Crystal	Symmetry	System	Theory	Result
YIn3	-	(111) film, about 10 Å thick, with Tl for the outermost In	DFT-PBEsol	average nearest-neighbour interatomic distance 3.173 angstrom; separation of the outermost nuclei along the surface normal 8.409 angstrom; nearest-neighbor distance between a substituted site and the rest of the film 3.234 angstrom
monoclinic Ta-W-Mo compound TaW2Mo2 (100)	C2/m	d_slab = 12.9 Å	DFT (r2SCAN)	average nearest-neighbour interatomic distance 2.660 angstrom; geometric slab thickness excluding atomic radii 11.40 angstrom; min. internuclear distance 2.599 angstrom
cubic manganese monoselenide (001)	Fm-3m	d_slab = 7.7 Å	DFT (LDA)	average nearest-neighbour interatomic distance 2.522 angstrom; geometric slab thickness excluding atomic radii 5.374 angstrom; min. internuclear distance 2.487 angstrom
hexagonal Cs2GeCS (11-20)	P-6m2	d_slab = 5.3 Å	DFT-PBEsol	average nearest-neighbour interatomic distance 2.723 angstrom; geometric slab thickness excluding atomic radii 5.674 angstrom; min. internuclear distance 1.413 angstrom
monoclinic ordered Sb2Se1.5Te1.5	Pm	sheet, 2-layer	PBE+D3(BJ)	average nearest-neighbour interatomic distance 2.877 angstrom; separation of the outermost nuclei along the surface normal 17.09 angstrom; mean interlayer d-spacing 9.754 angstrom
Ga3Al2Sb5	R3m	(11-20) surface, 8.8 Å film	DFT-PBE	average nearest-neighbour interatomic distance 2.683 angstrom; geometric slab thickness excluding atomic radii 7.233 angstrom; min. internuclear distance 2.669 angstrom
monoclinic Co-Fe compound CoFe (010)	P2_1/m	d_slab = 12.0 Å	DFT-PBE	average nearest-neighbour interatomic distance 2.409 angstrom; geometric slab thickness excluding atomic radii 10.04 angstrom; min. internuclear distance 2.375 angstrom
Ti-Zn compound TiZn	-	(110) film, thickness ≈ 9 Å, Pd substituted for the outermost Zn	DFT-PBEsol	average nearest-neighbour interatomic distance 2.620 angstrom; separation of the outermost nuclei along the surface normal 6.839 angstrom; nearest-neighbor distance between a substituted site and the rest of the film 2.586 angstrom